We ran HISS on antifluorite magnesium germanide (space group No. 225) and found that its theoretical band gap is 0.69 eV. Experimentally, it has a band gap of 0.55 eV (polycrystal, thermal gap, extrapolated to 0 K). We ran HSE06+D3(BJ) on an arsenic-on-selenium substitution (site 7 of 10) in trigonal ZrSnPt₃Se₁₀ (space group No. 156) (site fraction 1/30) and found that its substitution energy is 0.48 eV. When monoclinic ordered PtSe₁.₈Te₀.₂ (space group No. 8) is calculated with HSE06+D3(BJ) (remark: doubtful: it includes the strain energy of another functional's geometry), the energy of formation is -0.44 eV/atom. When a gallium-on-aluminum substitution (8-fold site) in hexagonal Sc₃Co₂Al₄ (space group No. 174) (site fraction 1/12) is calculated with GGA-PBEsol, the density of states within about 0.4 eV of the Fermi level is 0.593 states/eV per atom, the spin polarisation near the Fermi level is -7.34 %, the net spin moment of the cell is 1.308 μB and the largest spin moment on one atom is 0.519 μB. When a neutral missing oxygen atom in orthorhombic LaAuOS (space group No. 67) (supercell size: 32 atoms) is calculated with GGA-PBEsol (remark: doubtful: the moment doesn't fit the electron count, so bands are partly filled on this k-mesh), the net spin moment of the cell is 1.041 μB and the largest spin moment on one atom is 0.038 μB. When tetragonal YAu₂Ga₂ (space group No. 139) is calculated with r²SCAN, the density of states within about 0.4 eV of the Fermi level is 0.435 states/eV per atom. We ran DFT-LDA on orthorhombic NiSn₂ (space group No. 62) and found that its density of states within about 0.4 eV of the Fermi level is 0.495 states/eV per atom. When thortveitite-type Sc2Ge2O7 (space group C2/m) is calculated with SG4, the theoretical widest gap near the Fermi level is 4.460 eV and the theoretical gap between filled and empty levels is 4.460 eV. We ran MS-PBEl on hexagonal BaNi₃Zn₂ (space group No. 191) and found that its density of states within about 0.4 eV of the Fermi level is 0.504 states/eV per atom. We ran r²SCAN on a neutral missing tantalum atom (next to 8 Ta) in tetragonal TiTa₃ (space group No. 123) (supercell size: 32 atoms) and found that its density of states within about 0.4 eV of the Fermi level is 1.361 states/eV per atom. When an antimony-on-cobalt substitution in monoclinic CoB₂O₄ (cobalt metaborate) (space group No. 15) (12.5% Sb-doped) is calculated with HISS (remark: not the ground state), the theoretical widest gap near the Fermi level is 2.462 eV, the theoretical gap between filled and empty levels is 2.462 eV, the net spin moment of the cell is 20 μB and the largest spin moment on one atom is 2.725 μB. When orthorhombic TiCoIr (space group No. 74) is calculated with r²SCAN, the theoretical band gap is 0.00 eV. We ran r²SCAN on the (100) surface of Ta2Co (space group I4/mcm) (9.1 Å film) and found that its density of states within about 0.2 eV of the Fermi level is 1.005 states/eV per atom. We ran HSE on rhombohedral KGdS₂ (space group No. 166) (remark: doubtful: it includes the strain energy of another functional's geometry) and found that its energy of formation is -2.02 eV/atom. We ran SevenNet-l3i5 (machine-learned potential) on Hg substituting for Ga (14-fold site) in Ir3PtGa4 (space group P4/mmm) (1 in 16) and found that its substitution energy is 1.95 eV. We ran HSE on a neutral missing iodine atom (4-fold site) in alpha-cesium tetraiodocadmate (space group No. 11) (supercell size: 28 atoms) and found that its theoretical widest gap near the Fermi level is 1.765 eV, its theoretical gap between filled and empty levels is 1.298 eV, its net spin moment of the cell is 1 μB and its largest spin moment on one atom is 0.233 μB.